| crystal | space group | method | remark | energy of mixing from MgSiO3 and MgSnO3 in the Cmcm structure [meV/atom] |
|---|---|---|---|---|
| ordered MgSn0.5Si0.5O3 | C2/m | DFT-HSE06 | doubtful: it includes the strain energy of another functional's geometry | 49.14 |